| Compound | Space group | Case | Theory | Remark | Computed bandgap energy [eV] | experiment |
|---|---|---|---|---|---|---|
| paraelectric LiNbO3 | R-3c | -3% biaxial strain in the (0001) plane | LDA | - | 2.63 | unstrained LiNbO3 (R3c): band gap = 4.0 eV (approximate) |
| Sb2As2Se3Te3 | Pm | -1.2% uniaxial strain along [100] | PBE+D3(BJ) | doubtful: the gap is so narrow that the bands may be crossed or inverted | 0.14 | - |
| ordered InAl0.5Ga0.5O3 | Cm | +0.75% biaxial strain in the (001) plane | PBE0@PBE | - | 4.44 | - |
| Pt1 S1 Se1 | - | 2D sheet, -1% biaxial strain in its plane | MS2 | - | 1.83 | - |
| HfTiO4 | C2/m | - | PBEsol | - | 2.74 | HfTiO4 (orthorhombic, Pbcn): optical gap = 3.42 eV (nanostructure, nanocrystalline sputtered film, allowed indirect transition, optical transmission) |
| K2Au4CdS4 | Ibam | - | PBE | - | 2.04 | K2Au4CdS4 (orthorhombic): band gap = 2.79 eV |
| F6 La1 Lu1 | P2/m | - | WC | - | 6.53 | - |
| Ga2 Li1 Pd1 | P4/mmm | P4/mmm order with 33% unlike pairs | PBEsol | - | 0.00 | - |
| Ag4 In7 Sn1 | P-43m | - | PW91 | - | 0.00 | - |
| alpha-CsCl | - | - | GW (G0W0 from PBE) | - | 7.66 | band gap = 8.3 eV (CsCl type, mostly low-temperature values) |
| Ca2 F6 Pb1 | P-3m1 | +1% biaxial strain in the (11-20) plane, other dimensions held | RPBE | - | 5.03 | - |
| O2 Sn1 Zn1 | P4mm | - | PW91 | - | 1.49 | - |